Simulation summary

## alpha-titanium, Ta as a dilute alloying solute
r2SCAN meta-GGA results
enthalpy of solution of Ta substituting for Ti: 0.34 eV
E$_{sol}$(Ta_Ti) at the solubility limit: 0.34 eV
misfit volume of substitutional tantalum on the titanium sublattice: 1.0 Å³